rev-vdW-DF2 gives CH₃O adsorbed on Mo(110) already carrying 6.2 Br adatoms per square nanometre (supercell area of 1.12 nm²) a d_min(O–Mo), adsorbate O to surface Mo of 2.13 Å, a r(C–H) within the adsorbate of 1.10 Å and a r(C–O) within the adsorbate of 1.44 Å.
HSE06 on r²SCAN+rVV10 geometries gives a freestanding (100) film of orthorhombic TiO₂ (brookite, space group Pbca) with a thickness of 3 cation layers (Miller indices referred to a 9.2 × 5.4 × 5.1 Å cell, clean surface) (remark: not checked against measurements) a specific surface energy (mean of both faces) of 0.98 J/m² and a magnitude of the vacuum-level step across the film of 0.18 eV.
rev-vdW-DF2 gives CH₃C(CH)N(a) → CH₃C(C)N(a) + H(a) on the Al-terminated (110) face of Al₃Ta (remark: this method missed its lab check; no saddle, as the path falls straight to the products) a barrier along the proposed path, relative to the adsorbed reactant of 1.41 eV.
DFT-HSE06 predicts that a vacancy of N in wurtzite GaN in P63mc (charge +2, spin 1/2, about C3v symmetry, nucleus: Ga with 4 N at 1.93 to 2.00 Å, 5.3 Å from the atom with the most spin, mean of 3 alike) (remark: this charge is never the stable one; rough, as it's sensitive to the k-mesh; the isotropic part lacks core polarization) has a ⁶⁹Ga isotropic hyperfine coupling of 17.7 MHz and a ⁶⁹Ga anisotropic hyperfine parameter b (A∥ = a + 2b) of 1.20 MHz.